Computed values

Within DFT-r2SCAN, NiAl2Cu3 [Pmmm] is found to have an enthalpy of formation of -0.33 eV atom⁻¹.
Rh2Cu3Pt3 [C222] was studied in DFT-PBEsol, where its enthalpy of formation equals -0.02 eV atom⁻¹.
Within DFT-HSE06, TaMo2Ni [R-3m] (remark: doubtful: it includes the strain energy of another functional's geometry) is found to have an enthalpy of formation of 0.41 eV atom⁻¹.
Within DFT-PBEsol, Li8TiSnO8 [Amm2] is found to have an enthalpy of formation of -2.20 eV atom⁻¹.
Within DFT-PBEsol, ScInPo2 [P-3m1] is found to have an enthalpy of formation of -0.58 eV atom⁻¹.
HfW2Se4Te2 [P3m1] was studied in DFT-HSE06 (remark: doubtful: it includes the strain energy of another functional's geometry), where its enthalpy of formation equals -0.55 eV atom⁻¹.
Within SOGGA, NbAs2 [C2/m] is found to have an enthalpy of formation of -0.62 eV atom⁻¹.
Ti2Ni4CdGa [P4/mmm] was studied in DFT (LDA), where its enthalpy of formation equals -0.30 eV atom⁻¹.
Within DFT-r2SCAN, Mn3Al5 [Cmmm] (remark: doubtful: it includes the strain energy of another functional's geometry) is found to have an enthalpy of formation of -0.28 eV atom⁻¹.
ordered PbHf0.25Zr0.75S3 [Pm] was studied in MACE-MPA-0 (machine-learned potential), where its enthalpy of formation equals -1.14 eV atom⁻¹.
Within DFT-PBEsol, Pd2AgGe [P4/mmm] is found to have an enthalpy of formation of -0.24 eV atom⁻¹.
Within r²SCAN+rVV10, KLaSn2O6 [I-42m] (remark: doubtful: it includes the strain energy of another functional's geometry) is found to have an enthalpy of formation of -2.46 eV atom⁻¹.
Within DFT-r2SCAN, Zr3Ga [Pm-3m] is found to have an enthalpy of formation of -0.36 eV atom⁻¹.
Within LAK, Cd3STe2 [Imm2] is found to have an enthalpy of formation of -0.71 eV atom⁻¹.
RbScS2 [P63/mmc] was studied in MACE-MPA-0 (machine-learned potential), where its enthalpy of formation equals -1.72 eV atom⁻¹.
CuFeCl3I [P1] was studied in DFT-r2SCAN (remark: not the ground state; doubtful: it includes the strain energy of another functional's geometry), where its enthalpy of formation equals -0.84 eV atom⁻¹.
Y3As2Bi [P-3m1] (17% unlike-species pairs, P-3m1 ordering) was studied in MS-PBEl (remark: doubtful: it includes the strain energy of another functional's geometry), where its enthalpy of formation equals -1.41 eV atom⁻¹.
As measured, LaPd (Cmcm) has a formation enthalpy of -0.79 eV/atom (298 K, high temperature calorimetry). Within MACE-MPA-0 (machine-learned potential), LaPd [Cmcm] is found to have an enthalpy of formation of -0.84 eV atom⁻¹.
Nb3TiSi2Sn2 [P-3m1] (P-3m1 order with 20% unlike pairs) was studied in optB88-vdW (remark: doubtful: it includes the strain energy of another functional's geometry), where its enthalpy of formation equals -0.20 eV atom⁻¹.
CeMnCuGe2 [I-4m2] was studied in DFT (LDA) (remark: doubtful: it includes the strain energy of another functional's geometry), where its enthalpy of formation equals -0.37 eV atom⁻¹.
Within mBEEF, SnSi6C3 [R3m] (remark: doubtful: it includes the strain energy of another functional's geometry) is found to have an enthalpy of formation of 0.23 eV atom⁻¹.
Within DFT-PBEsol, Ag3PSe4 [P-43m] is found to have an enthalpy of formation of -0.02 eV atom⁻¹.
Within DFT-r2SCAN, MgZn5Se2Te4 [P3m1] is found to have an enthalpy of formation of -0.70 eV atom⁻¹.
Experimentally, Sb2O5 (C2/c) has a formation enthalpy of -234 kcal/mol (298 K). Sb2O5 [Cmmm] was studied in WC (remark: doubtful: it includes the strain energy of another functional's geometry), where its enthalpy of formation equals -1.23 eV atom⁻¹.
Within DFT (LDA), NaAg2ScCl6 [R3] (remark: doubtful: it includes the strain energy of another functional's geometry) is found to have an enthalpy of formation of -1.60 eV atom⁻¹.
In4N3P [Cm] was studied in DFT-r2SCAN, where its enthalpy of formation equals -0.07 eV atom⁻¹.
TaIrCo6 [P4/mmm] was studied in SOGGA, where its enthalpy of formation equals -0.06 eV atom⁻¹.
Within AM05, La6Co2Pd [P-31m] (33% unlike-species pairs, P-31m ordering) (remark: doubtful: it includes the strain energy of another functional's geometry) is found to have an enthalpy of formation of -0.13 eV atom⁻¹.
Within DFT-r2SCAN, Cd2SeTe [P4/nmm] (remark: doubtful: it includes the strain energy of another functional's geometry) is found to have an enthalpy of formation of -0.50 eV atom⁻¹.
Zr3GaC [Cmcm] was studied in DFT-PBEsol, where its enthalpy of formation equals -0.74 eV atom⁻¹.
Within SevenNet-0 (machine-learned potential), Ba3Sr3Pb2SbGe3 [C2] is found to have an enthalpy of formation of -0.65 eV atom⁻¹.
Within SevenNet-l3i5 (machine-learned potential), Rb2CuCrI6 [P-3m1] is found to have an enthalpy of formation of -0.88 eV atom⁻¹.